{"compound": "amorphous phase of InGaZnO₄ (270 K/ps quench)", "system": "H atom (neighbours Ga at 1.57 Å (which has 3 O); nearest O at 2.37 and 2.68 Å) at interstitial H (charge -1; as H on metal; nearest metals Ga at 1.6 Å, Ga at 2.3 Å, In at 2.5 Å, Ga at 3.0 Å and Ga at 3.2 Å)", "method": "r2SCAN", "remark": "such values missed their lab check, which had only other elements; a learned potential made the glass; usually not the lowest form at this charge", "quadrupolar coupling C_Q(²H) [MHz]": 0.074, "quadrupolar asymmetry parameter η_Q": 0.16}